Calculated properties

hexagonal In3 Ir1 Pt1 Y3 (space group P-6, no. 174) by DFT (r2SCAN) -> principal component of the electric field gradient at the iridium site 33.3 ×10²¹ V/m², η of the EFG at Ir 0.00, magnitude of CQ(Ir) 658 MHz, highest zero-field quadrupole resonance frequency of the Ir nuclei 329 MHz
cubic Fe1 Ga1 Ir1 V1 (space group F-43m, no. 216), iridium-193 Mössbauer spectra by DFT (r2SCAN) -> quadrupole splitting ΔEQ of Ir -0.12 mm/s, principal component of the electric field gradient at the iridium site -0.80 ×10²¹ V/m², η of the EFG at Ir 0.00
K4AuI3 (space group Cmmm), 197Au Mössbauer spectrum by r²SCAN+rVV10 -> quadrupole splitting ΔEQ of Au -0.09 mm/s, principal component of the electric field gradient at the gold site -0.73 ×10²¹ V/m², η of the EFG at Au 0.95
tetragonal Fe1 Rh9 Zn2 (space group P4/mmm, no. 123) by r²SCAN with spin–orbit coupling -> magnetocrystalline anisotropy constant 0.018 MJ/m³, MAE 0.018 meV per magnetic atom
C10H14AuF3N5O2P (space group P-1) by r²SCAN+rVV10 -> principal component of the electric field gradient at the gold site -72.2 ×10²¹ V/m², η of the EFG at Au 0.09, magnitude of CQ(Au) 955 MHz, highest zero-field quadrupole resonance frequency of the Au nuclei 478 MHz
orthorhombic Ga1 Y2 (space group Pnma, no. 62) by DFT (r2SCAN) -> magnon stiffness constant D 1010 meV Å², exchange stiffness A 5.2 pJ/m
monoclinic Ru1 Se1 Y3 (space group P2_1/m, no. 11), ruthenium-99 Mössbauer spectra by r²SCAN+rVV10 -> Ru isomer shift relative to Ru metal 0.16 mm/s, nuclear quadrupole coupling constant of ruthenium -0.52 mm/s, principal component of the electric field gradient at the ruthenium site -6.66 ×10²¹ V/m², η of the EFG at Ru 0.25
orthorhombic In2 Ir2 Rh1 Sn1 Y3 (space group Amm2, no. 38) by DFT (r2SCAN) -> principal component of the electric field gradient at the iridium site 32.3 ×10²¹ V/m², η of the EFG at Ir 0.32, magnitude of CQ(Ir) 638 MHz, highest zero-field quadrupole resonance frequency of the Ir nuclei 324 MHz
CuNb2Se4S2 (space group C2/m) by r²SCAN+rVV10 -> resistivity–mean free path product along the worst axis 261 ×10⁻¹⁶ Ω m²
IrSiTe (space group P21/c) by DFT (r2SCAN) -> principal component of the electric field gradient at the iridium site 13.0 ×10²¹ V/m², η of the EFG at Ir 0.16, magnitude of CQ(Ir) 257 MHz, highest zero-field quadrupole resonance frequency of the Ir nuclei 129 MHz
orthorhombic barium difluoride, barium-site sodium, in the growth that favours it most by r²SCAN with HSE06 band edges (remark: further charges may be stable) -> defect formation energy at the valence band maximum (q = 0) 0.71 eV
orthorhombic Fe1 Ir1 Ni4 (space group Cmmm, no. 65) by DFT (r2SCAN) -> principal component of the electric field gradient at the iridium site -2.91 ×10²¹ V/m², η of the EFG at Ir 0.87, magnitude of CQ(Ir) 57.5 MHz, highest zero-field quadrupole resonance frequency of the Ir nuclei 32.2 MHz